a (001)-oriented CaCO$_3$-IIIb surface (#2) (12.4 Å film) was studied in DFT-HSE06, where its electron affinity equals 0.9 eV.
Within DFT-HSE06, a (11$\bar{2}$0)-oriented ordered Sn$_{0.2}$Ge$_{0.8}$S$_{0.4}$Se$_{0.6}$ surface (#160) (5.9 Å film) (remark: doubtful: the cells may differ in a second way, such as a distortion that only some of them made, so their differences needn't come from the stated change) is found to have an electron affinity of 4.0 eV.
The (001) surface of YAlO3 (Pnma) (10.3 Å film) was studied in DFT-PBEsol, where its electron affinity equals 2.5 eV.
The (110) surface of CdSiP2 (I-42d) (14.0 Å film) was studied in HISS+SOC, where its electron affinity equals 4.1 eV.
Within optB88-vdW, a (11$\bar{2}$0)-oriented KIrS$_2$ surface (#164) (7.3 Å film) is found to have an electron affinity of 3.2 eV.
Within DFT-PBEsol, a (001)-oriented CsTlF$_2$ surface (#12) (16.2 Å film) is found to have an electron affinity of 1.9 eV.
a (111)-oriented CaF2-type UN$_2$ surface (18.1 Å film) was studied in DFT-PBEsol, where its electron affinity equals 4.7 eV.
The (010) surface of MgCdSSe (Pm) (18.7 Å film) was studied in HSE12, where its electron affinity equals 3.7 eV.
Within DFT-HSE06, a (010)-oriented Sc$_5$AlN$_6$ surface (#65) (6.6 Å film) is found to have an electron affinity of 2.2 eV.
Within HISS, the (100) face of BeAg2SnS4 (I-42m) (10.5-Å-thick slab) is found to have an electron affinity of 4.3 eV.
The (11-20) face of Na2ThF6 (P-31m) (5.6-Å-thick slab) was studied in DFT-HSE06, where its electron affinity equals 1.4 eV.
A sheet of SnAu2F8 (P-1) (2 layers) was studied in vdW-DF-cx, where its electron affinity equals 7.3 eV.